DFT results

According to r²SCAN, Ti4InN3 (space group P63/mmc) has a modulus of elasticity in shear of 143 GPa and a modulus of elasticity of 348 GPa. According to r²SCAN, AlTi6Si (space group P-6m2) has a modulus of elasticity in shear of 43 GPa and a modulus of elasticity of 117 GPa. According to r2SCAN+rVV10, Lu3BC3 (space group Cmcm) has a modulus of elasticity in shear of 63 GPa and a modulus of elasticity of 163 GPa. According to r2SCAN+rVV10, Al2InN3 (space group Cmc21) has a modulus of elasticity in shear of 103 GPa and a modulus of elasticity of 261 GPa. At the r²SCAN level, HfMnGe (space group Pnma) shows a modulus of elasticity in shear of 88 GPa and a modulus of elasticity of 216 GPa. According to r²SCAN, Hf8CN4 (space group R-3m) has a modulus of elasticity in shear of 104 GPa and a modulus of elasticity of 267 GPa. At the r²SCAN level, YCu2Si2 (space group I4/mmm) shows a modulus of elasticity in shear of 80 GPa and a modulus of elasticity of 198 GPa. According to r²SCAN, MnFe2Co3 (space group P4/mmm) has a modulus of elasticity in shear of 126 GPa and a modulus of elasticity of 315 GPa.